Simulation summary

## B20 CoSi (P213), face: (1 0 0), rich: Si
r²SCAN results
surface energy of the most stable (100) termination in the Si-rich limit: 2.03 J/m^2
work function of the most stable (100) termination in the Si-rich limit: 4.70 eV